Simulation summary

Ag2MnCr2S6 (space group C2/m); r2SCAN meta-GGA; volume: 20.5 Å³ per atom
hexagonal Cu-Au-Zn compound Cu3Au3Zn (space group P63/m); r2SCAN meta-GGA; volume: 14.5 Å³ per atom
monoclinic Sr4In5Ge2 (strontium indium germanide) (space group P2/m); r2SCAN meta-GGA; volume: 30.7 Å³ per atom
monoclinic Mg-Ni-Cu compound Mg7Ni2Cu2 (space group C2/m); r2SCAN meta-GGA; volume: 16.5 Å³ per atom
rhombohedral Sr-Mg compound SrMg3 (space group R-3m); r2SCAN meta-GGA; volume: 29.6 Å³ per atom
monoclinic C8H18N2NiO6 (space group P21); r2SCAN+rVV10; volume: 7.8 Å³ per atom
orthorhombic KTlAgCl4 (potassium thallium silver chloride) (space group Cmcm); r2SCAN+rVV10; volume: 27.6 Å³ per atom
RbCuVTe3 (space group P21/m); r2SCAN+rVV10; volume: 29.0 Å³ per atom
Li4SmY3S8 (space group R-3m); r2SCAN meta-GGA; volume: 20.7 Å³ per atom
rhombohedral Sc-Hf-Co compound Sc2Hf2Co3 (space group R-3m); r2SCAN meta-GGA; volume: 17.1 Å³ per atom
BaAgTe2S4 (space group I-42m); r2SCAN+rVV10; volume: 25.0 Å³ per atom
tetragonal Li3NpO4 (lithium neptunium oxide) (space group I4/mmm); r2SCAN meta-GGA; volume: 10.4 Å³ per atom
Ba6Sr2Pd (space group Fm-3m); r2SCAN meta-GGA; volume: 58.8 Å³ per atom
orthorhombic Sr-La compound Sr5La (space group Amm2); r2SCAN meta-GGA; volume: 53.0 Å³ per atom
cubic Ti-Co-Ni-Al compound TiCoNiAl (space group F-43m); r2SCAN meta-GGA; volume: 12.6 Å³ per atom
tetragonal YRhGa3Ge (yttrium rhodium gallium germanide) (space group I4mm); r2SCAN meta-GGA; volume: 18.4 Å³ per atom